First-principles data

DFT-PBEsol predicts that AlScO3 (11-20) in R3c (film thickness 10.1 Å) has a theoretical band gap of 3.90 eV.
SevenNet-l3i5 (machine-learned potential) predicts that a neutral boron vacancy (site 1 of 2) in MoZr2HfB8 in Pmmm (24-atom supercell, referenced to the pure elements) has a formation energy of 1.52 eV.
DFT-PBEsol predicts that Zn2CdMgS4 (11-20) in P3m1 (film thickness 7.8 Å) has an electron affinity of 3.76 eV.
r2SCAN+rVV10 gives Ga4Ni3 (001) in C2/m (film thickness 13.7 Å) a surface energy of 1.50 J/m2.